Computed values

formula & symmetry & system & theory & remark & result \\
\hline
wurtzite AlN & P63mc & Sb on N's site, net spin 1 μB at charge +5 and 0 μB at charge +4, in a metastable form at charge +4 & DD-r²SCAN & one charge is never the lowest (negative U); the spin is unsure; an unsure charge correction; such values missed their lab check & E$_{rel}$ (q = +5, from the q = +4 geometry) 1.29 eV; E$_{rel}$ (q = +4, from the q = +5 geometry) 1.27 eV \\
m-zirconium dioxide & - & $\mathrm{C_{i}}$, total magnetic moment 1 μB for q = -1 and 0 μB for q = -2, metastable configuration at q = -2 & DD-r²SCAN & one charge is never the lowest (negative U); such values missed their lab check & E$_{rel}$ (q = -1, from the q = -2 geometry) 1.21 eV; Huang–Rhys factor for lattice relaxation after the charge-state change -2 → -1, evaluated in charge state -1 27; 1D effective phonon energy ħΩ, charge -1, -1/-2 CCD 40 meV; E$_{rel}$ (q = -2, from the q = -1 geometry) 1.22 eV; Huang–Rhys factor for lattice relaxation after the charge-state change -1 → -2, evaluated in charge state -2 25; 1D effective phonon energy ħΩ, charge -2, -1/-2 CCD 43 meV \\
rutile titania & - & $\mathrm{Pd_{Ti}}$, M$_{tot}$ = 0 μ_B at q = 0, M$_{tot}$ = 1 μ_B at q = -1 & DD-r²SCAN & depends on the cell's size; such values missed their lab check & E$_{rel}$ (q = 0, from the q = -1 geometry) 0.96 eV; Huang–Rhys factor for lattice relaxation after the charge-state change -1 → 0, evaluated in charge state 0 17; 1D effective phonon energy ħΩ, charge 0, 0/-1 CCD 49 meV; E$_{rel}$ (q = -1, from the q = 0 geometry) 0.90 eV; Huang–Rhys factor for lattice relaxation after the charge-state change 0 → -1, evaluated in charge state -1 16; 1D effective phonon energy ħΩ, charge -1, 0/-1 CCD 48 meV \\
α-quartz SiO2 & P3221 & vacancy of Si next to interstitial H, net spin 0 μB at charge -1 and 1 μB at charge -2 & HSE06 hybrid DFT & a lower electronic state was found; one charge is never the lowest (negative U); from an extrapolated curve; such values missed their lab check & E$_{rel}$ (q = -2, from the q = -1 geometry) 4.83 eV \\
antiferrodistortive STO & - & $\mathrm{Os_{Ti}}$, M$_{tot}$ = 3 μ_B at q = +1, M$_{tot}$ = 2 μ_B at q = 0 & DD-r²SCAN & depends on the cell's size; may include a distortion of the host itself; such values missed their lab check & E$_{rel}$ (q = +1, from the q = 0 geometry) 0.86 eV; Huang–Rhys factor for lattice relaxation after the charge-state change 0 → +1, evaluated in charge state +1 16; 1D effective phonon energy ħΩ, charge +1, +1/0 CCD 44 meV; E$_{rel}$ (q = 0, from the q = +1 geometry) 0.81 eV; Huang–Rhys factor for lattice relaxation after the charge-state change +1 → 0, evaluated in charge state 0 14; 1D effective phonon energy ħΩ, charge 0, +1/0 CCD 45 meV \\
zinc-blende boron nitride & - & $\mathrm{H_{i}}$, total magnetic moment 1 μB for q = 0 and 0 μB for q = -1, metastable configuration at q = 0 & HISS & such values missed their lab check & E$_{rel}$ (q = 0, from the q = -1 geometry) 2.11 eV; Huang–Rhys factor for lattice relaxation after the charge-state change -1 → 0, evaluated in charge state 0 19; 1D effective phonon energy ħΩ, charge 0, 0/-1 CCD 110 meV; E$_{rel}$ (q = -1, from the q = 0 geometry) 1.38 eV; Huang–Rhys factor for lattice relaxation after the charge-state change 0 → -1, evaluated in charge state -1 12; 1D effective phonon energy ħΩ, charge -1, 0/-1 CCD 107 meV \\
silicon-I & - & $\mathrm{Sb_{Si}}$–$\mathrm{As_{Si}}$, M$_{tot}$ = 1 μ_B at q = +1, M$_{tot}$ = 0 μ_B at q = 0 & r2SCAN meta-GGA & it has rearranged away from the named sites; the pair isn't bound at some charges; such values missed their lab check & E$_{rel}$ (q = +1, from the q = 0 geometry) 0.68 eV \\
ordered Hf$_{0.5}$Zr$_{0.5}$O$_2$ & Pc & $\mathrm{H_{i}}$–$\mathrm{W_{Hf}}$, total magnetic moment 1 μB for q = 0 and 2 μB for q = -1, metastable configuration at q = -1 & HISS & such values missed their lab check & E$_{rel}$ (q = 0, from the q = -1 geometry) 1.64 eV; E$_{rel}$ (q = -1, from the q = 0 geometry) 1.74 eV \\
rutile stannic oxide & - & $\mathrm{Os_{Sn}}$, total magnetic moment 0 μB for q = +2 and 1 μB for q = +1, metastable configuration at q = +1 & HSE06 hybrid DFT & a lower electronic state was found; such values missed their lab check & E$_{rel}$ (q = +2, from the q = +1 geometry) 0.77 eV; Huang–Rhys factor for lattice relaxation after the charge-state change +1 → +2, evaluated in charge state +2 16; 1D effective phonon energy ħΩ, charge +2, +2/+1 CCD 40 meV; E$_{rel}$ (q = +1, from the q = +2 geometry) 0.78 eV; Huang–Rhys factor for lattice relaxation after the charge-state change +2 → +1, evaluated in charge state +1 16; 1D effective phonon energy ħΩ, charge +1, +2/+1 CCD 41 meV \\
β-silicon nitride & - & $\mathrm{O_{N}}$–$\mathrm{B_{Si}}$, at the N site with 3 Si neighbors (average distance 1.73 Å), spin moment 0 μB in the 0 charge state and 1 μB in the -1 charge state & DD-r²SCAN & one charge is never the lowest (negative U); such values missed their lab check & E$_{rel}$ (q = 0, from the q = -1 geometry) 1.63 eV; Huang–Rhys factor for lattice relaxation after the charge-state change -1 → 0, evaluated in charge state 0 20; 1D effective phonon energy ħΩ, charge 0, 0/-1 CCD 77 meV; E$_{rel}$ (q = -1, from the q = 0 geometry) 0.92 eV; Huang–Rhys factor for lattice relaxation after the charge-state change 0 → -1, evaluated in charge state -1 12; 1D effective phonon energy ħΩ, charge -1, 0/-1 CCD 70 meV \\
alpha-Al2O3 & R-3c & Ga on Al's site next to interstitial H, net spin 0 μB at charge +1 and 1 μB at charge 0, in a metastable form at charge +1 & HSE06 hybrid DFT & one charge is never the lowest (negative U); such values missed their lab check & E$_{rel}$ (q = +1, from the q = 0 geometry) 4.33 eV \\
cubic yttria & - & $\mathrm{Si_{Y}}$, at the Y site with 6 O neighbors (average distance 2.28 Å), spin moment 0 μB in the +1 charge state and 1 μB in the 0 charge state & HSE06 hybrid DFT & one charge is never the lowest (negative U); such values missed their lab check & E$_{rel}$ (q = +1, from the q = 0 geometry) 1.16 eV; Huang–Rhys factor for lattice relaxation after the charge-state change 0 → +1, evaluated in charge state +1 30; 1D effective phonon energy ħΩ, charge +1, +1/0 CCD 33 meV; E$_{rel}$ (q = 0, from the q = +1 geometry) 0.92 eV; Huang–Rhys factor for lattice relaxation after the charge-state change +1 → 0, evaluated in charge state 0 23; 1D effective phonon energy ħΩ, charge 0, +1/0 CCD 32 meV \\
wurtzite gallium(III) nitride & P6$_3$mc & $\mathrm{Zn_{Ga}}$–$\mathrm{Al_{Ga}}$, M$_{tot}$ = 1 μ_B at q = 0, M$_{tot}$ = 0 μ_B at q = -1 & r2SCAN meta-GGA & depends on the cell's size; such values missed their lab check & E$_{rel}$ (q = 0, from the q = -1 geometry) 0.17 eV; Huang–Rhys factor for lattice relaxation after the charge-state change -1 → 0, evaluated in charge state 0 2.3; 1D effective phonon energy ħΩ, charge 0, 0/-1 CCD 33 meV; E$_{rel}$ (q = -1, from the q = 0 geometry) 0.18 eV; Huang–Rhys factor for lattice relaxation after the charge-state change 0 → -1, evaluated in charge state -1 2.4; 1D effective phonon energy ħΩ, charge -1, 0/-1 CCD 41 meV \\
zinc-blende gallium(III) arsenide & F$\bar{4}$3m & $\mathrm{Vac_{As}}$–$\mathrm{Zn_{Ga}}$, total magnetic moment 1 μB for q = +1 and 0 μB for q = 0, metastable configuration at q = 0 & HSE06 hybrid DFT & one charge is never the lowest (negative U); such values missed their lab check & E$_{rel}$ (q = 0, from the q = +1 geometry) 0.74 eV \\
m-hafnia & - & $\mathrm{Ta_{Hf}}$–$\mathrm{N_{O}}$, O site surrounded by 4 Hf atoms averaging 2.20 Å away, m$_{tot}$(q = +1) = 1 μB, m$_{tot}$(q = 0) = 0 μB, q = +1 not in its ground-state configuration & DD-r²SCAN & one charge is never the lowest (negative U); such values missed their lab check & E$_{rel}$ (q = +1, from the q = 0 geometry) 1.22 eV; Huang–Rhys factor for lattice relaxation after the charge-state change 0 → +1, evaluated in charge state +1 38; 1D effective phonon energy ħΩ, charge +1, +1/0 CCD 27 meV; E$_{rel}$ (q = 0, from the q = +1 geometry) 1.36 eV; Huang–Rhys factor for lattice relaxation after the charge-state change +1 → 0, evaluated in charge state 0 38; 1D effective phonon energy ħΩ, charge 0, +1/0 CCD 31 meV \\